Calculated properties

formula; case; method; remark; result
wurtzite CoO(0001) with 5.7 bridging OH per nm² (a model of cobalt's native oxide); "reaction Ru(tmm)(CO)3 → C7H5O3Ru* + H* (by C-H scission, and then H2O leaves to the gas; Ru(tmm)(CO)3 = tricarbonyl(trimethylenemethane)ruthenium) at a full inhibitor layer of (dimethylamino)trimethylsilane (bound by SiMe3(NMe2) + H* → SiC3H9* + C2H7N; 2.8 per nm²), 1.40 nm² cell"; optB88-vdW//r2SCAN+rVV10; "not checked against measurements; an unconfirmed saddle; this method nearly closes the oxide's gap"; "transition-state level, with the zero of energy at the separated reactants 2.53 eV; E_TS − E_IS, with the adsorbed state as initial state (IS) 3.03 eV; inhibitor-induced shift in transition-state energy (inhibited minus uninhibited surface, each at its best site) 2.33 eV"
GaN(0001), with OH on three in four of the top Ga atoms and H2O on the rest; reaction MoCl5 → MoCl5* (in which the surface's O-H bond parts), 1.05 nm² cell; HSE06-D3(BJ)//r2SCAN+rVV10; "r2SCAN+rVV10 missed its lab check on barriers; from a constrained structure, not a true saddle; the polar slab has an unscreened field; the slab has a lower form"; transition-state level, with the zero of energy at the separated reactants -0.56 eV
hydroxylated m-ZrO2(-111) with 4.5 bridging OH/nm²; "reaction O-H* + MoCl5 → O-MoCl4* + HCl at a full inhibitor layer of butanal (bound by butanal + H* → C4H9O*; 3.0 per nm²), less one molecule per cell,, lateral cell area: 1.33 nm²"; optB88-vdW//r2SCAN+rVV10; not checked against measurements; "transition-state level, with the zero of energy at the separated reactants -0.99 eV; E_TS − E_IS, with the adsorbed state as initial state (IS) 0.64 eV; inhibitor-induced shift in transition-state energy (inhibited minus uninhibited surface, each at its best site) 0.88 eV; ΔE_rxn (separated reactants → adsorbed products) -1.89 eV; net reaction energy with reactants and products at infinite separation -1.53 eV"
clean TiN (100) facet; "reaction [C7H8N]* + Ru(EtCp)2 → EtCp* + [C7H8N]Ru(EtCp) (Ru(EtCp)2 = bis(ethylcyclopentadienyl)ruthenium) at a full inhibitor layer of p-toluidine (bound by toluidine → C7H8N* + ½ H2; 5.6 per nm²), less one molecule per cell,, lateral cell area: 1.78 nm²"; rev-vdW-DF2//r2SCAN+rVV10; "not checked against measurements; a surface atom is drawn up, over an unknown barrier; an inhibitor lifts off the surface, over an unknown barrier; from a constrained structure, not a true saddle; its electronic state is in doubt"; "transition-state level, with the zero of energy at the separated reactants 6.60 eV; E_TS − E_IS, with the adsorbed state as initial state (IS) 7.25 eV"
methylated amorphous SiO2 (a model of SiOCH), with 2.8 Si-CH3 and 1.4 OH per nm²; "reaction O-H* + AlHMe2 → O-AlMe2* + H2 (AlHMe2 = hydridodimethylaluminium) at a full inhibitor layer of (dimethylamino)trimethylsilane (bound by SiMe3(NMe2) + H* → SiC3H9* + C2H7N; 0.7 per nm²), 1.45 nm² cell"; r2SCAN+rVV10; "not checked against measurements; one patch of a glass that a learned potential made; the slab may have a lower form"; "transition-state level, with the zero of energy at the separated reactants 0.28 eV; E_TS − E_IS, with the adsorbed state as initial state (IS) 1.17 eV; inhibitor-induced shift in transition-state energy (inhibited minus uninhibited surface, each at its best site) 1.03 eV; ΔE_rxn (separated reactants → adsorbed products) -1.17 eV; net reaction energy with reactants and products at infinite separation -1.07 eV"
clean (110) facet of W; "reaction [C6H5N]H* + Y(MeCp)3 → [C6H5N]Y(MeCp)2* + MeCpH (Y(MeCp)3 = tris(methylcyclopentadienyl)yttrium) at a full inhibitor layer of aniline (bound by aniline → C6H6N* + ½ H2; 2.7 per nm²), lateral cell area: 1.48 nm²"; rev-vdW-DF2//r2SCAN+rVV10; not checked against measurements; "transition-state level, with the zero of energy at the separated reactants 1.01 eV; E_TS − E_IS, with the adsorbed state as initial state (IS) 1.90 eV; ΔE_rxn (separated reactants → adsorbed products) 0.22 eV; net reaction energy with reactants and products at infinite separation 0.88 eV"
clean (0001) facet of Ru; "reaction [C4H9S]* + SiH2(NEt2)2 → NEt2* + [C4H9S]SiH2(NEt2) (SiH2(NEt2)2 = bis(diethylamino)silane) at a full inhibitor layer of butanethiol (bound by BuSH → C4H9S* + ½ H2; 5.7 per nm²), lateral cell area: 1.57 nm²"; rev-vdW-DF2//r2SCAN+rVV10; "not checked against measurements; from a constrained structure, not a true saddle"; "transition-state level, with the zero of energy at the separated reactants 6.92 eV; E_TS − E_IS, with the adsorbed state as initial state (IS) 7.45 eV"
clean (110) facet of Mo; "reaction Ta(NtBu)(NMe2)3 → C10H26N4Ta* + H* (by C-H scission; Ta(NtBu)(NMe2)3 = (tert-butylimido)tris(dimethylamido)tantalum) at a full inhibitor layer of butanethiol (bound by BuSH → C4H9S* + ½ H2; 5.9 per nm²), less one molecule per cell,, lateral cell area: 1.54 nm²"; optB88-vdW//r2SCAN+rVV10; "not checked against measurements; from a constrained structure, not a true saddle"; "transition-state level, with the zero of energy at the separated reactants 2.89 eV; inhibitor-induced shift in transition-state energy (inhibited minus uninhibited surface, each at its best site) 5.74 eV"
clean (111) facet of Cu; "reaction [C6H6N]* + Hf(MeCp)2Me(OMe) → Me* + [C6H6N]Hf(MeCp)2(OMe) (Hf(MeCp)2Me(OMe) = methoxo(methyl)bis(methylcyclopentadienyl)hafnium) at a full inhibitor layer of aniline (bound by aniline → C6H6N* + ½ H2; 5.4 per nm²), less one molecule per cell,, lateral cell area: 1.48 nm²"; rev-vdW-DF2//r2SCAN+rVV10; "not checked against measurements; a surface atom is drawn up, over an unknown barrier; from a constrained structure, not a true saddle; the top may be a constrained point on the way into the layer"; transition-state level, with the zero of energy at the separated reactants 1.75 eV
non-crystalline Al2O3 with 7.2 surface OH groups per square nanometer; "reaction WF6 → WF5* + F* at a full inhibitor layer of (dimethylamino)trimethylsilane (bound by SiMe3(NMe2) + H* → SiC3H9* + C2H7N; 2.7 per nm²), lateral cell area: 1.11 nm²"; optB88-vdW//r2SCAN+rVV10; "not checked against measurements; one patch of a glass that a learned potential made; the slab has a lower form"; "transition-state level, with the zero of energy at the separated reactants 0.83 eV; E_TS − E_IS, with the adsorbed state as initial state (IS) 1.35 eV; inhibitor-induced shift in transition-state energy (inhibited minus uninhibited surface, each at its best site) 2.13 eV; ΔE_rxn (separated reactants → adsorbed products) 0.63 eV"
amorphous HfO2 with 6.7 × 10¹⁴ F atoms/cm²; "reaction MoCl5 → MoCl4* + Cl* at a full inhibitor layer of butanethiol (bound by BuSH + F* → C4H9S* + HF; 4.2 per nm²), less one molecule per cell,, lateral cell area: 1.19 nm²"; optB88-vdW//r2SCAN+rVV10; "not checked against measurements; one patch of a glass that a learned potential made; the slab has a lower form"; "transition-state level, with the zero of energy at the separated reactants 0.03 eV; E_TS − E_IS, with the adsorbed state as initial state (IS) 1.23 eV; inhibitor-induced shift in transition-state energy (inhibited minus uninhibited surface, each at its best site) 1.52 eV"
clean (111) facet of Pt; "reaction [C2H3O2]* + Ru(tmm)(CO)3 → [C2H3O2]Ru(tmm)(CO)2* + CO (Ru(tmm)(CO)3 = tricarbonyl(trimethylenemethane)ruthenium) at a full inhibitor layer of acetic acid (bound by AcOH → C2H3O2* + ½ H2; 7.2 per nm²), lateral cell area: 1.67 nm²"; r2SCAN+rVV10; "not checked against measurements; an unconfirmed saddle"; "transition-state level, with the zero of energy at the separated reactants 1.73 eV; E_TS − E_IS, with the adsorbed state as initial state (IS) 2.11 eV"